DFT results

When SnO2 (space group P3121) is calculated with HSEsol, the calculated band gap Eg is 3.0 eV. In experiments on SnO2 (P42/mnm), the band gap is 3.5 eV (approximate). When CdHgS2 (space group P-4m2, #115) is calculated with DFT-PBE, the conduction-band effective mass is 0.04 m_0. When Ti2TaVSi4 (space group Pmmm) is calculated with DFT-PBEsol, the distance from tantalum to the furthest atom in its first coordination sphere is 2.879 Å. We ran DFT-PBE on SnSi4Ge5 (space group I-4m2, #119) (-3.6% biaxial strain parallel to (001), zero out-of-plane strain) (remark: without LO-TO splitting) and found that its highest optical phonon frequency at Γ is 415 1/cm. We ran DFT-PBE on CuAlO2 (space group R3m, #160) and found that its crystal density is 4.427 g/cc, its avg. NN distance rNN is 1.837 Å, its lattice parameter along the a axis is 3.128 Å, its lattice parameter c is 16.27 Å and its average nearest-neighbor distance at the 4-coordinate Al site is 1.838 Å. When CuAlO2 (rhombohedral, R-3m) is measured, the density is 5.104 g/cm³ (X-ray). We ran DFT-PBE on InAlN2 (space group P3m1, #156) (+2% uniaxial strain parallel to [0001]) and found that its volume per atom is 13 Å³/atom. When SnSi3O8 (space group C2, #5) is calculated with DFT-r2SCAN, the conduction-band effective mass is 0.74 m_0. We ran DFT-PBE on Ba2ZrTiO6 (space group P4/mmm, #123) (P = 5 GPa) (remark: doubtful) and found that its conduction-band effective mass is 0.70 m_0. We ran PET-OMat-S (machine-learned potential) on zinc-blende AlN and found that its compression modulus is 190 GPa. Experiment gives AlN (wurtzite, P63mc) a bulk modulus of 220 GPa. We ran DFT-PBEsol on LiFeF4 (space group I4_1/amd, #141) (P = 7.5 GPa) (remark: not the ground state) and found that its net spin moment is 0.8 μB/atom. We ran r2SCAN+SOC on Ag3Zn3Pb2 (space group Pmm2, #25) and found that its electronic density of states near the Fermi level (within about 0.2 eV) is 0.319 states/eV per atom. We ran rigid-ion Morse (force field) on CoNiO2 (space group R-3m, #166) (-3.6% biaxial strain parallel to (0001), zero out-of-plane strain) and found that its strain energy per atom is 35.77 meV per atom and its average in-plane normal stress (+ tensile, − compressive) is -18.58 GPa.